compound	symmetry	system	method	remark	result
TaSi2	P6222	N trapped at a vacancy of Ta, N next to 4 Si	r2SCAN+rVV10 on rescaled r2SCAN geometries	not checked against measurements	binding energy of interstitial N to the vacancy (positive if they attract, without zero-point energy) 1.02 eV; binding energy of interstitial N to the vacancy (positive if they attract, with zero-point energy from r2SCAN) 1.05 eV
RuO2	P42/mnm	N trapped at a vacancy of Ru, N next to 1 O, one O atom moved from its own site to a site of Ru	r²SCAN	not checked against measurements; run without spin, though r2SCAN would give the crystal moments	binding energy of interstitial N to the vacancy (positive if they attract, without zero-point energy) 2.75 eV; binding energy of interstitial N to the vacancy (positive if they attract, with zero-point energy) 2.72 eV